Compound & Case & Functional & Remark & Ground-state q_Bader(Mo) [e] & Bader charge of Mo with the core hole (hole charge included) [e] \\
\hline
O(2×1)/Mo(110) with threefold-hollow adsorption at θ_O = 0.5 & surface Mo atom (bonded to 2 O and 10 Mo, and to Mo of the adsorbate; 1.1 Å below the adsorbate-free surface's top heavy atom) beside reacted Mo(C6H6)2 (split into C6H6Mo (on Mo and O) and C6H6 (with no bond to the surface)), coverage 0.89 × 10¹⁴ cm⁻² & r²SCAN on r²SCAN+rVV10 geometries & other products may be lower & 0.47 & 0.01 \\